First-principles data

r2SCAN gives a Zn atom (bonded to 3 O; to 4 O without the defect; 2.32 Å from the defect) at an O vacancy (charge 0; the missing O was bonded to 1 In, 1 Ga and 1 Zn; nearest metals In at 1.4 Å, Ga at 1.6 Å, Zn at 2.3 Å, Zn at 2.8 Å and Zn at 3.0 Å) in amorphous InGaZnO4 (remark: such values missed their lab check; a learned potential made the glass) an electric quadrupole interaction constant C_Q(⁶⁷Zn) of 50.2 MHz and a quadrupole asymmetry parameter η of 0.54.